First-principles data

Crystal, Case, Theory, Remark, Reacting Ru···N separation at the transition state [angstrom], Reacting Ru···C separation at the transition state [angstrom]
"amorphous SiO2 after drying, with exposed, strained Si and a free OH coverage of 1.4 per nm²", "reaction [C6H6N]* + Ru(tmm)(CO)3 → [C6H6N]Ru(tmm)(CO)2* + CO (Ru(tmm)(CO)3 = tricarbonyl(trimethylenemethane)ruthenium) at a full inhibitor layer of aniline (bound by aniline → C6H6N* + H*; 1.4 per nm²), less one molecule per cell,, slab cell with a surface area of 1.45 nm²", r2SCAN+rVV10, an unconfirmed saddle; one patch of a glass that a learned potential made; the slab has a lower form, 3.13, 2.97
a-Si3N4 with an areal density of 4.3 per nm² for NH2 and 4.3 per nm² for NH, "reaction Ru(tmm)(CO)3 → Ru(tmm)(CO)2* + CO (Ru(tmm)(CO)3 = tricarbonyl(trimethylenemethane)ruthenium) at a full inhibitor layer of butanoic acid (bound by nPrCOOH + NH2* → C4H7O2* + NH3; 4.3 per nm²), less one molecule per cell,, slab cell with a surface area of 1.16 nm²", r2SCAN+rVV10, one patch of a glass that a learned potential made; the slab has a lower form, 2.86, 2.82